{"formula": "low-density amorphous InGaZnO₄ (5.24 g/cm³)", "case": "metal atom (of those within 4 Å) whose 1s level changes most at interstitial H (charge +1)", "xc": "r2SCAN ΔSCF", "remark": "not checked against measurements; a learned potential made the glass; without the cell's charged background, about 0.2 eV higher per unit of positive charge; some sites include a lasting rearrangement of the glass", "core-level In 3d binding-energy shift (relative to its element's mean in the defect-free film, mean over 6 sites where that is In) [eV]": 0.22, "core-level In 3d binding-energy shift (relative to its element's mean in the defect-free film, lowest of 6 sites where that is In) [eV]": -0.11, "core-level In 3d binding-energy shift (relative to its element's mean in the defect-free film, highest of 6 sites where that is In) [eV]": 0.65, "core-level Zn 2p binding-energy shift (relative to its element's mean in the defect-free film, mean over 14 sites where that is Zn) [eV]": 0.37, "core-level Zn 2p binding-energy shift (relative to its element's mean in the defect-free film, lowest of 14 sites where that is Zn) [eV]": -0.06, "core-level Zn 2p binding-energy shift (relative to its element's mean in the defect-free film, highest of 14 sites where that is Zn) [eV]": 1.02}